DFT results

Ba2SrTi3O9 (space group P-3m1)
functional: DFT-PBE
formation energy: -3.1 eV/atom

Hg3Cd4SeTe6 (space group Cm)
functional: DFT-PBE
remark: doubtful: it includes the strain energy of another functional's geometry
formation energy: -0.4 eV/atom

Sr3AlNbO7 (space group I4mm)
functional: DFT-PBEsol
formation energy: -3.0 eV/atom

Li<sub>6</sub>BiSbO<sub>8</sub> (space group P2)
functional: DFT-PBE
formation energy: -1.7 eV/atom

In<sub>2</sub>Ni<sub>3</sub>Sn<sub>2</sub> (space group C2/m)
functional: AM05
formation energy: 0.1 eV/atom

Pt3Pd3GeSi2 (space group P-62m)
functional: DFT-PBE
formation energy: -0.6 eV/atom

germanium nitride (space group I-43d)
functional: SevenNet-0+D3(BJ) (machine-learned potential)
formation energy: -0.2 eV/atom
measured: Ge3N4 (phase not stated): formation enthalpy = -15.7 kcal/mol, or -0.0973 eV/atom (298 K)

InSbNi<sub>2</sub>O<sub>6</sub> (space group R3)
functional: PBE+U
formation energy: -1.7 eV/atom

W₃ReS₆Se₂ (space group P3m1)
functional: DFT-PBE
remark: doubtful: it includes the strain energy of another functional's geometry
formation energy: -0.6 eV/atom

ordered Ru<sub>2</sub>Ge<sub>0.5</sub>Si<sub>0.5</sub> (space group P-6)
functional: DFT-PBE
formation energy: -0.1 eV/atom

Ba<sub>2</sub>SnZrO<sub>6</sub> (space group P4/mmm)
functional: MACE-MPA-0 (machine-learned potential)
formation energy: -2.9 eV/atom

C40 vanadium disilicide (space group P6<sub>4</sub>22)
functional: vdW-DF-cx
formation energy: -0.5 eV/atom
measured: formation enthalpy = -125.6 kJ/mol (hexagonal)

GaSn<sub>4</sub> (space group Ccce)
functional: DFT-PBE
remark: doubtful: it includes the strain energy of another functional's geometry
formation energy: 0.1 eV/atom

Cu2MgHfS4 (space group P-3m1)
functional: DFT-r2SCAN
remark: doubtful: it includes the strain energy of another functional's geometry
formation energy: -0.9 eV/atom

Ba<sub>2</sub>CeWS<sub>6</sub> (space group P4/mmm)
functional: PET-OMat-S (machine-learned potential)
formation energy: -1.4 eV/atom

HfTiCN (space group R3m)
functional: DFT-PBEsol
formation energy: -1.5 eV/atom